MACE-MPA-0 (machine-learned potential) run on Ga5AsSb4 (Imm2), (100) surface, film 4.3 angstroms in thickness finished: surface energy = 0.38 J/m2
PW91 run on Si3C2Ge (C2), (100) surface, film 10.2 angstroms in thickness (remark: doubtful: it includes the strain energy of another functional's geometry) finished: surface energy = 0.83 J/m2
DFT-PBE run on InGa2As3 (Cmc21), (010) surface, film 3.5 angstroms in thickness (remark: doubtful: it includes the strain energy of another functional's geometry) finished: surface energy = 0.36 J/m2
DFT-PBEsol run on WGeSi (Cm), (010) surface, film 6.9 angstroms in thickness finished: surface energy = 2.21 J/m2
SevenNet-l3i5 (machine-learned potential) run on α-Fe, (001) surface, film 7.0 angstroms in thickness finished: surface energy = 2.38 J/m2; vs observed: Fe (Im-3m): mean surface energy 2.17 J/m²
WC run on TiNbO4 (I-4m2), (100) surface, film 3.9 angstroms in thickness (remark: doubtful: it includes the strain energy of another functional's geometry) finished: surface energy = 0.66 J/m2
DFT (LDA) run on ZnSnN2 (R3m), (11-20) surface, film 3.4 angstroms in thickness finished: surface energy = 1.42 J/m2
DFT-PBEsol run on CoCuAl3 (P3m1), (11-20) surface, film 8.1 angstroms in thickness finished: surface energy = 1.78 J/m2
SevenNet-l3i5 (machine-learned potential) run on HfO2 (Pca21), (100) surface, film 7.9 angstroms in thickness finished: surface energy = 1.09 J/m2
DFT (LDA) run on MgO, (001) surface, film 17.0 angstroms in thickness finished: surface energy = 1.17 J/m2; vs observed: surface energy 1.2 J/m² ((001) face, extrapolated to 0 K, cleavage or contact angle)
PET-MAD-S 1.6 (machine-learned potential) run on β-SnF2 (P212121), (001) surface, 16.5 Å film (remark: doubtful: the cells may differ in a second way, such as a distortion that only some of them made, so their differences needn't come from the stated change) finished: surface energy = 0.15 J/m2
MACE-MPA-0 (machine-learned potential) run on Cu3Au-type MnPt3, (111) surface, film 11.2 angstroms in thickness finished: surface energy = 1.69 J/m2
PET-MAD-S 1.6 (machine-learned potential) run on WMoGeSi3 (Amm2), (010) surface, film 6.9 angstroms in thickness finished: surface energy = 2.00 J/m2
DFT-PBE run on TiSiGe (F222), (110) surface, 8.4 Å film (remark: doubtful: it includes the strain energy of another functional's geometry) finished: surface energy = 1.86 J/m2
revPBE+D3(BJ) run on In4AlP3Sb2 (Cm), (010) surface, film 8.5 angstroms in thickness (remark: doubtful: it includes the strain energy of another functional's geometry) finished: surface energy = 0.75 J/m2
PET-OMat-S (machine-learned potential) run on MoRu (P-6m2), (11-20) surface, film 4.1 angstroms in thickness finished: surface energy = 2.50 J/m2
DFT-PBE run on wurtzite GaN (P63mc), (10-10) surface, 8.3 Å film finished: surface energy = 1.60 J/m2
DFT-PBE run on Ge3Si2C3 (P3m1), (11-20) surface, 6.6 Å film finished: surface energy = 0.75 J/m2
DFT-r2SCAN run on TaNbAl6 (C2/m), (010) surface, film 5.7 angstroms in thickness (remark: doubtful: it includes the strain energy of another functional's geometry) finished: surface energy = 2.18 J/m2
DFT-PBE run on AgCuSnSe3 (Cm), (010) surface, film 4.1 angstroms in thickness (remark: doubtful: it includes the strain energy of another functional's geometry) finished: surface energy = 0.21 J/m2
DFT-PBE run on NbW2SiGe5 (Cm), (010) surface, film 9.3 angstroms in thickness (remark: doubtful: it includes the strain energy of another functional's geometry) finished: surface energy = 1.74 J/m2
PET-OMat-S (machine-learned potential) run on LaGeSn (I-4m2), (100) surface, film 4.3 angstroms in thickness finished: surface energy = 0.57 J/m2
EAM (force field) run on TaWMo (I4mm), (110) surface, film 11.2 angstroms in thickness finished: surface energy = 2.23 J/m2
PET-OMAD-S (machine-learned potential) run on Co2NiSi6 (I4/mmm), (100) surface, 5.6 Å film finished: surface energy = 1.87 J/m2
r2SCAN+SOC run on InAlNSb (P3m1), (11-20) surface, film 5.9 angstroms in thickness (remark: doubtful: it includes the strain energy of another functional's geometry) finished: surface energy = 0.41 J/m2
MACE-MPA-0 (machine-learned potential) run on HfMoCN (P3m1), (11-20) surface, 4.5 Å film finished: surface energy = 2.18 J/m2
WC run on Pt2AuAg (C2/m), (010) surface, 8.4 Å film (remark: doubtful: it includes the strain energy of another functional's geometry) finished: surface energy = 1.80 J/m2
DFT-PBEsol run on CoAuSi2 (Pmn21), (010) surface, 16.4 Å film (remark: doubtful: it includes the strain energy of another functional's geometry) finished: surface energy = 1.48 J/m2
DFT-PBE run on RuCuAl4 (P21/m), (100) surface, 12.4 Å film (remark: doubtful: it includes the strain energy of another functional's geometry) finished: surface energy = 1.55 J/m2
DFT-PBE run on BaZnPF (P4/nmm), (100) surface, film 8.3 angstroms in thickness finished: surface energy = 0.55 J/m2
DFT-PBEsol run on wurtzite AlSb, (11-20) surface, film 13.0 angstroms in thickness finished: surface energy = 0.57 J/m2
MACE-MPA-0+D3(BJ) (machine-learned potential) run on α-alane (AlH3), (11-20) surface, film 8.8 angstroms in thickness finished: surface energy = 0.80 J/m2